First-principles data

| Compound | Case | Method | Remark | Result |
|---|---|---|---|---|
| nitrogen vacancy near the interface of (0001)-oriented GaN with Al<sub>2</sub>SiO<sub>5</sub> | 1.5 Å from the Al<sub>2</sub>SiO<sub>5</sub>/Ga-face GaN(0001) interface (interface 1), on the GaN side | TASK | one site in one model; a metastable level in HSE06; the defect moves or rebonds away from this site; includes a wider rearrangement of the stack; the same calculation in HSE06 missed its lab check | transition level above valence band of GaN (+3/+2) 2.18 eV; transition level above valence band of GaN (+2/+1) 2.05 eV |
| an N dangling bond (backed by two Si and one Ga) with added F near the interface of Si3N4 on the polar faces of GaN | 1.3 Å into the amorphous Si3N4 from interface 1, the Ga face, (0001), of GaN against Si3N4 | HISS | one site in one model; a lower structure may be missing; the passivant also bonds to other atoms; the passivant doesn't stay bonded at the defect; the defect moves or rebonds away from this site; the same calculation in HSE06 missed its lab check | transition level above valence band of GaN (0/-1) 1.11 eV |
| an O vacancy with added 2 H near the interface of SiO2 on GaN(1-100) | 0.7 Å into the amorphous SiO2 from interface 1 | r²SCAN | one site in one model; includes a wider rearrangement of the stack; the same calculation in HSE06 missed its lab check | transition level above valence band of GaN (+2/0) 1.79 eV |
| Ca_Ga centre near the interface of Al<sub>2</sub>O<sub>3</sub>-capped GaN(0001) | 3.3 Å from the Al<sub>2</sub>O<sub>3</sub>/Ga-face GaN(0001) interface (interface 1), on the GaN side | HSE | one site in one model; a metastable level; this method missed its lab check | transition level above valence band of GaN (0/-1) 0.76 eV |